{"compound": "TiNbW2C3", "space_group": "Cm", "system": "superlattice period 1 + 1", "method": "GGA-PBEsol", "density of states N(E) averaged over approximately EF ± 0.4 eV [states/eV per atom]": 0.322}
{"compound": "Lu2BiO2", "space_group": "I4/mmm", "method": "r2SCAN meta-GGA", "density of states N(E) averaged over approximately EF ± 0.4 eV [states/eV per atom]": 0.110}
{"compound": "Hf2Ru2SiGe", "space_group": "P-6m2", "system": "2 + 2 superlattice", "method": "r2SCAN meta-GGA", "formation enthalpy [eV per atom]": -0.65}
{"compound": "TiPdAu", "space_group": "Cmmm", "system": "1 + 1 superlattice", "method": "GGA-PBEsol", "average nearest-neighbor distance around Pd (CN = 10) [angstrom]": 2.769}
{"compound": "full-Heusler MnCo2Al", "method": "GGA-PBEsol", "total magnetic moment per atom [μ_B/atom]": 1.00, "observed": "saturation moment per atom 1 μB"}
{"compound": "post-perovskite NaZnF3", "space_group": "Cmcm", "method": "MACE-MPA-0 (machine-learned potential)", "VRH shear modulus G [GPa]": 27.88, "E_VRH [GPa]": 71.89, "isotropic Poisson ratio (VRH)": 0.289, "longitudinal sound speed in the polycrystalline material [km s⁻¹]": 4.854, "shear sound speed (polycrystalline) [km s⁻¹]": 2.642, "Debye temperature from elastic constants [K]": 382.3}
{"compound": "CaZnP", "space_group": "C2/m", "method": "SCAN", "formation enthalpy [eV per atom]": -0.88}
{"compound": "Rb2Sn2AsBi", "space_group": "P3m1", "method": "HSE12s", "optical transition energy (median) [eV]": 3.137}
{"compound": "PdAu", "space_group": "Fd-3m", "system": "2 + 2 superlattice", "method": "r2SCAN meta-GGA", "density of states N(E) averaged over approximately EF ± 0.4 eV [states/eV per atom]": 0.645}
{"compound": "LaAmI6", "space_group": "P-6", "system": "superlattice period 1 + 1", "method": "HISS", "total magnetic moment per atom [μ_B/atom]": 0.75}
{"compound": "Ca2La2Zn2Al", "space_group": "R-3m", "system": "superlattice period 2 + 2", "method": "HISS", "theoretical energy band gap [eV]": 0.00}
{"compound": "PdCuTe2Se2", "space_group": "P2/m", "system": "superlattice period 1 + 1", "method": "HSE06 hybrid DFT", "theoretical energy band gap [eV]": 0.00}
{"compound": "Y2Co3RuSi4", "space_group": "P-4m2", "method": "AM05", "total magnetic moment per atom [μ_B/atom]": 0.02}
{"compound": "TiNbIr2SiGe", "space_group": "P3m1", "system": "superlattice period 1 + 1", "method": "r2SCAN meta-GGA", "remark": "doubtful: the cells may differ in a second way, such as a distortion that only some of them made, so their differences needn't come from the stated change", "density of states N(E) averaged over approximately EF ± 0.4 eV [states/eV per atom]": 0.430}
{"compound": "Ta3Fe2", "space_group": "I4/mmm", "method": "GGA-PBEsol", "density of states N(E) averaged over approximately EF ± 0.4 eV [states/eV per atom]": 0.809, "spin polarization near the Fermi level [%]": -1.09, "largest local spin magnetic moment μ_spin [μB]": 1.869}
{"compound": "CrCoCuIn", "space_group": "P4/mmm", "system": "2 + 2 superlattice", "method": "PBEsol+DMFT", "max. long-lived d moment (PM state) [μB]": 4.039, "largest instantaneous d-shell moment m_inst [μB]": 4.168}